Simulation summary

formula  symmetry  case  method  remark  ¹⁴N Fermi contact hyperfine constant [MHz]  dipolar hyperfine coupling T of ¹⁴N (A∥ = A$_{iso}$ + 2T) [MHz]  e²Qq/h (¹⁴N) [MHz]  EFG asymmetry (V$_{xx}$ − V$_{yy}$)/V$_{zz}$  Voronoi spin population of the atom [electrons]  integrated s spin density inside the atomic PAW sphere [electrons]
beta-Si3N4  P63/m  B on Si's site next to O on N's site, charge -1, spin 1/2, on the N site with 3 Si at a mean 1.74 Å, about C1 symmetry, nucleus: N with 1 B at 1.54 Å and 2 Si at 1.70 to 1.71 Å, 1.54 Å from the atom with the most spin  hybrid DFT (HSE06)  this charge is never the stable one  15.2  1.83  -2.39  0.51  0.043  0.004